First-principles data

diamond cubic Si [Fd-3m], W on Si's site, in its lowest form at each charge by DFT-HSE06 (remark: a charge isn't stable at this strain) => (0/-1) transition level above the valence band maximum under -2% biaxial (001) in-plane strain, for the lowest-energy orientation 0.902 eV, (0/-1) transition level above the valence band maximum under +2% biaxial (001) in-plane strain, for the lowest-energy orientation 0.884 eV